Crystal, Case, Theory, Remark, Stable charge across the gap of Si0.5Ge0.5 [e]
P on Si's site near the interface of pseudomorphic Si0.5Ge0.5 on Si(001), 3.4 Å into the Si from interface 1, HSE06, one site in one model; shallow levels aren't counted, 1